DFT results

[r2SCAN+rVV10] C3 In2 Te3 (P3m1): bulk modulus = 47 GPa
[r2SCAN+D4] AsP (Cmc21): bulk modulus = 32 GPa
[DFT (r2SCAN)] zirconium tin oxide (ZrSn3O8) (Immm): bulk modulus = 208 GPa
[DFT (r2SCAN)] Al3 B1 S6 (P21/c): bulk modulus = 32 GPa
[DFT (r2SCAN)] Rb3Ag intermetallic (C2/m): bulk modulus = 3 GPa
[DFT (r2SCAN)] B2 Cs1 O6 Ta1 (R-3m): bulk modulus = 65 GPa
[DFT (r2SCAN)] La2ScCu3Sb4 (I-42d): bulk modulus = 75 GPa
[r2SCAN+rVV10] Cd5 I4 P2 (Cm): bulk modulus = 27 GPa